DFT results

amorphous In-Ga oxide (In:Ga = 1:5), Ga atom (neighbours O at 1.84, 1.90 and 1.90 Å; H at 1.53 Å; nearest metal Ga at 3.00 Å; 1.53 Å from the defect) at interstitial H (charge -1; as H on metal; nearest metals Ga at 1.5 Å, Ga at 2.7 Å, Ga at 2.9 Å, In at 3.2 Å and Ga at 3.3 Å) by r2SCAN meta-GGA (remark: not checked against measurements; a learned potential made the glass; usually not the lowest form at this charge; includes a lasting rearrangement of the glass; without the cell's charged background, about 0.2 eV higher per unit of positive charge; with the core hole its sign may differ) => Ga 1s XPS binding energy shift (initial-state approximation) referenced to the mean of all Ga sites in the defect-free film 0.17 eV, defect-induced initial-state shift in the Ga 1s binding energy of the same atom -0.24 eV
a-Ga-Zn-O (cation ratio Ga:Zn = 5:1), Ga atom (with a share of the trapped electrons; neighbours O at 1.92, 1.93 and 1.96 Å; nearest metal Ga at 2.39 Å; 3.39 Å from the defect) at interstitial H (charge -1; as a hydroxyl; nearest metals Ga at 2.5 Å, Ga at 2.5 Å, Ga at 2.5 Å, Zn at 2.6 Å and Ga at 3.2 Å) by r2SCAN meta-GGA (remark: not checked against measurements; a learned potential made the glass; metals trap two of the electrons; without the cell's charged background, about 0.2 eV higher per unit of positive charge; with the core hole its sign may differ) => Ga 1s XPS binding energy shift (initial-state approximation) referenced to the mean of all Ga sites in the defect-free film 0.20 eV, defect-induced initial-state shift in the Ga 1s binding energy of the same atom -0.42 eV
amorphous Ga2O3, Ga atom (bonded to 5 O; 3.48 Å from the defect) at an O vacancy (charge +2; the missing O was bonded to 3 Ga; nearest metals Ga at 1.9 Å, Ga at 2.1 Å, Ga at 2.4 Å, Ga at 3.5 Å and Ga at 3.5 Å) by r2SCAN meta-GGA (remark: not checked against measurements; a learned potential made the glass; without the cell's charged background, about 0.2 eV higher per unit of positive charge; with the core hole its sign may differ) => Ga 1s XPS binding energy shift (initial-state approximation) referenced to the mean of all Ga sites in the defect-free film -0.13 eV, defect-induced initial-state shift in the Ga 1s binding energy of the same atom 0.26 eV
amorphous oxide with a metal composition of In:Ga:Zn = 2:3:1, Ga atom (bonded to 5 O; 2.96 Å from the defect) at an O vacancy holding one H (charge -1; as H on metal; the missing O was bonded to 2 In and 2 Ga; nearest metals In at 1.6 Å, In at 2.1 Å, Ga at 2.2 Å, Ga at 2.3 Å and Zn at 3.4 Å) by r2SCAN meta-GGA (remark: not checked against measurements; a learned potential made the glass; metals trap two of the electrons, and in HSE06 such forms are almost never as stable as charge +1; without the cell's charged background, about 0.2 eV higher per unit of positive charge; with the core hole its sign may differ) => Ga 1s XPS binding energy shift (initial-state approximation) referenced to the mean of all Ga sites in the defect-free film -0.22 eV, defect-induced initial-state shift in the Ga 1s binding energy of the same atom -0.02 eV